First-principles data

r2SCAN on HSE06 geometries gives the Sc_Hf–Zr_Hf center in monoclinic hafnium dioxide (charge 0, spin 1/2, about C1 symmetry, nucleus: Hf with 7 O at 2.03 to 2.21 Å, 2.14 Å from the atom with the most spin) (remark: the isotropic part lacks core polarization) an A_iso(¹⁷⁷Hf) of -17.9 MHz and a ¹⁷⁷Hf dipolar HFC A_dip (A∥ = A_iso + 2A_dip) of -0.67 MHz.